La8RhGe5 (I-4) by DFT (r2SCAN) -> n(La 5d) per atom summed over filled states 2.0, occupied La 5d band centre relative to E_F -1.78 eV, n(La 4f) per atom summed over filled states 0.2, occupied La 4f band centre relative to E_F -1.20 eV, n(Rh 4d) per atom summed over filled states 8.4, occupied Rh 4d band centre relative to E_F -2.39 eV
Sr2MgAu3Ga4 (P-4m2) by DFT (r2SCAN) -> shortest Au–Ga distance 2.59 Å, shortest Mg–Ga distance 2.70 Å, shortest Sr–Au distance 3.37 Å
Ca2Ru7O18 (P-1) by DFT (r2SCAN) -> K_0 126 GPa
SrInAlS4 (Cmcm) by r²SCAN + spin-orbit coupling -> spin-orbit-induced spin splitting in the valence band 0.00 meV, coefficient α of the SOC-induced valence-band spin splitting 0.00 eV Å, conduction-band spin splitting 0.00 meV, conduction band spin splitting parameter α_c 0.00 eV Å
Na4Pu3ZrS8 (R-3m) by DFT (r2SCAN) -> plutonium 6d density of states at the Fermi energy per eV per plutonium atom 0.29, plutonium 5f density of states at the Fermi energy per eV per plutonium atom 1.88, zirconium 4d density of states at the Fermi energy per eV per zirconium atom 0.96, sulfur 3p density of states at the Fermi energy per eV per sulfur atom 0.049
La2GeAt2 (R-3m) by r²SCAN+rVV10 -> density of states effective mass for electrons 2.3 m₀, conduction band effective density of states N_c at 300 K 8.7e+19 cm^-3, energy separation between the two lowest conduction bands 1.57 eV, hole effective mass 1.1 m₀, m_h* (DOS) 4.8 m₀, effective density of states in the valence band at 300 K 2.6e+20 cm^-3
CsLiPuBr6 (P-31c) by r²SCAN+U -> magnetic moment per atom 0.44 μB/atom
TiNi (Pnma) by DFT (r2SCAN) -> interband contribution to ε_2 at 3 eV 21, interband contribution to ε_2 at 5 eV 11
Co2NiCuN (P4/mmm) by DFT (r2SCAN) -> V_zz at the Co nucleus 4.92 ×10²¹ V/m², cobalt electric field gradient (EFG) asymmetry parameter 0.47, size of the Co NMR quadrupolar coupling C_Q 50.0 MHz, Co NQR frequency ν_NQR (highest line) 10.5 MHz, V_zz at the Ni nucleus 4.51 ×10²¹ V/m², nickel electric field gradient (EFG) asymmetry parameter 0.00
Cs2YPuSe4 (P2/m) by hybrid DFT (HSE06) -> computed lowest direct bandgap 1.86 eV
La2BiO5 (P21/c) by DFT (r2SCAN) -> density of states at the Fermi level 0.057 per eV per atom
LiSrAuS2 (P2/c) by DFT (r2SCAN) -> density of states effective mass for electrons 0.58 m₀, conduction band effective density of states N_c at 300 K 1.1e+19 cm^-3, energy separation between the two lowest conduction bands 0.55 eV, hole effective mass 0.78 m₀, m_h* (DOS) 0.77 m₀, effective density of states in the valence band at 300 K 1.7e+19 cm^-3
K2NaCaBr5 (Cmc21) by r²SCAN+rVV10 shifted to the HSE06 gap -> static index of refraction (electronic only) 1.69, high-frequency relative permittivity 2.84, refractive index at a wavelength of 589 nm 1.71, Δn(λ → ∞) 0.013, birefringence value (Δn) at λ = 589 nm 0.014, V-number 36
Sr2Mg3Si4 (C2/m) by DFT (r2SCAN) -> absorption cross section per unit volume of a small sphere in water from 400 to 700 nm 11 μm²/μm³, absorption cross section per unit volume of a small sphere in water from 700 to 1350 nm 6.1 μm²/μm³
Zr6AgC4 (Cmcm) by DFT (r2SCAN) -> mean interband ε″ (800–2500 nm) 32
Ce2CrIrP2O2 (P-4m2) by DFT (r2SCAN) -> product of resistivity and electron mean free path along the least favourable axis 62.7 ×10⁻¹⁶ Ω m², transport spin polarization P_t -38 %
Sr2Al2Ge2P (C2/m) by DFT (r2SCAN) -> density of states at the Fermi level 0.36 per eV per atom
CaRhAl11 (C2/m) by DFT (r2SCAN) -> interband contribution to ε_2 at 3 eV 16, interband contribution to ε_2 at 5 eV 4.9
FeZr4Se8 (C2/m) by DFT (r2SCAN) -> average Fe Bader charge 0.83 e, average Zr Bader charge 1.93 e, average Se Bader charge -1.07 e
Rb5NaF6 (C2/m) by DFT (r2SCAN) -> n(Rb 4p) per atom summed over filled states 6.0, occupied Rb 4p band center relative to the valence band maximum -7.39 eV, n(F 2p) per atom summed over filled states 5.8, occupied F 2p band center relative to the valence band maximum -0.35 eV
Y6Ga2Al (Immm) by DFT (r2SCAN) -> bare conduction-electron plasma energy E_p 1.25 eV, smallest principal value of unscreened ħω_p 1.02 eV, position of the lowest plasmon resonance 12.93 eV, −ε_1/ε_2 at 633 nm 0.08, solar-weighted absorptance of an optically thick sample 45 %, VLT (10 nm film) 31 %
K2Sn2Se5 (C2/c) by r²SCAN+rVV10 -> average K Bader charge 0.82 e, average Sn Bader charge 1.29 e, average Se Bader charge -0.85 e
V2Fe3Ge2 (R3m) by DFT (r2SCAN) -> Bader volume averaged over V sites 9.8 Å³, Bader volume averaged over Fe sites 12.1 Å³, Bader volume averaged over Ge sites 15.1 Å³
Y2Pt3Al4Ge (P-4m2) by DFT (r2SCAN) -> λ_dip (reflectance) 740 nm, dip reflectance 58 %
C12H14FeN4O6 (P-1) by r²SCAN+rVV10 -> density of states effective mass for electrons 1.7 m₀, conduction band effective density of states N_c at 300 K 5.7e+19 cm^-3, spacing of the two lowest conduction bands in the spin channel of the CBM 0.23 eV, m_h* (DOS) 19 m₀, effective density of states in the valence band at 300 K 2.1e+21 cm^-3, ΔE to next VB (same spin) 1.02 eV
CuAu2GeSe4 (I-4) by DFT (r2SCAN) -> interband contribution to ε_2 at 3 eV 8.3, interband contribution to ε_2 at 5 eV 7.6
AgNi2F6 (P42/mnm) by r²SCAN+U -> convex hull distance ΔE_hull 43 meV/atom, calculated density 5.14 g/cm³
Tm3FeSi3 (C2/m) by DFT (r2SCAN) -> product of resistivity and electron mean free path along the least favourable axis 66.8 ×10⁻¹⁶ Ω m²
Ta2Ru3Rh3 (Pmmm) by DFT (r2SCAN) -> Bader volume averaged over Ta sites 12.1 Å³, Bader volume averaged over Ru sites 15.2 Å³, Bader volume averaged over Rh sites 15.3 Å³
WCr2B4 (Immm) by DFT (r2SCAN) -> interband contribution to ε_2 at 0.5 eV 88, interband contribution to ε_2 at 0.75 eV 67, interband contribution to ε_2 at 1 eV 53, interband contribution to ε_2 at 1.25 eV 49, interband contribution to ε_2 at 1.5 eV 37, interband contribution to ε_2 at 2 eV 23
Gd3CCl3 (I4132) by DFT (r2SCAN) -> plasma energy ħω_p 1.51 eV, Fermi velocity v_F (rms) 2.80 ×10⁵ m/s, product of electrical resistivity ρ and carrier mean free path λ 68.5 ×10⁻¹⁶ Ω m², transport spin polarization P_t 50 %
CuZn3Se4 (P-43m) by DFT (r2SCAN) -> rigidity modulus 21.5 GPa, E-modulus 58.2 GPa, Poisson's ratio ν 0.35, calculated density 5.41 g/cm³, bulk modulus under hydrostatic loading 65.9 GPa, universal anisotropy index A^U 1.0